Task: estimate the r2SCAN+SOC result for neutral He at an interstitial site (He_i) in tetragonal intermetallic LaZr8 [I4/mmm] (27-atom supercell).
Answer: DOS within ~0.4 eV of E_F 1.223 states/eV per atom

Task: estimate the GGA-PBEsol result for a neutral vacant O site (VO) in hexagonal Sc3O (scandium oxide) [P63/mcm] (24-atom supercell).
Answer: DOS within ~0.4 eV of E_F 1.174 states/eV per atom